Simulation summary

ordered Na2Mg0.5Hg0.5F4 (space group #71) by r2SCAN+rVV10 -> formation energy -2.83 eV per atom
Si: silicon with 3 C, 1 O and 1 H added, in charge state −1, structure 78bf70 by our DFT code (PBEsol) -> energy from the start -2.76 eV
Ba2IrGa (space group #59) by r2SCAN -> volume 32.1 Å³ per atom
SnO, doped with 10^17.65 cm⁻³ N, grown at 475 °C with anion share 1 and 10^0 bar of hydrogen by VASP (PBEsol with hybrid band edges) (remark: hydrogen from H2 or its compound with the anion, whichever gives it the lower chemical potential) -> log10 of the holes per cm³ 17.63, acceptor level 0.0606 eV, log10 of the compensating charge per cm³ 12.07
720 °C-grown Ge with 10^20.2/cm³ Al doping by our DFT code (r2SCAN) -> log10 of the holes per cm³ 20.20, acceptor level 0.00709 eV, supersaturation -0.367 eV
beryllium-doped GaSb with a dopant concentration of 10^20.05 cm⁻³, annealed at 400 °C after growth at 700 °C, an anion share of 0.7 and a hydrogen partial pressure of 10^−1 bar by VASP (PBEsol with hybrid band edges) -> log10 of the holes per cm³ 20.05, acceptor level 0.0101 eV, log10 of the compensating charge per cm³ 17.13, log10 of the solubility per cm³ 20.00, supersaturation 0.0273 eV
CsAlO2 (space group #227) by r2SCAN -> computed band gap 5.37 eV
AuScSe2 (space group P63/mmc) by r2SCAN+rVV10 -> formation energy -1.15 eV per atom
NiRhBiTe (space group P3m1) by r2SCAN -> net magnetic moment 0.00 μB per atom
Sc2Rh4PtB2Te (space group #127) by PBEsol -> volume 14.0 Å³ per atom
Ca3Be4Zn2As6 (space group #12) by r2SCAN+rVV10 -> density 4.40 g/cm³, energy above competing phases 12 meV/atom, cohesive energy 3.70 eV/atom
ZrTe2Se (space group #11) by r2SCAN+rVV10 -> net magnetic moment 0.00 μB per atom
YOs2 (space group #227) by PBE -> density 14.32 g/cm³, energy above competing phases 41 meV/atom, cohesive energy 7.26 eV/atom, states at Fermi level 1.17 per eV per atom
Gd2Mo3O12 (space group #32) by r2SCAN (remark: the magnetic order is undecided) -> largest atomic moment 6.86 μB, magnetisation 0.00 T, lead of parallel spins over the best other order 0.0 meV per magnetic atom
ZnBeO2 (space group #26) by r2SCAN+rVV10 -> density 4.91 g/cm³, cohesive energy 5.10 eV/atom
GeMe3(NMe2), 320 °C by B3LYP-D3(BJ) energies with OrbMol vibrations in transition-state theory -> log10 of the selectivity for oxide 7.60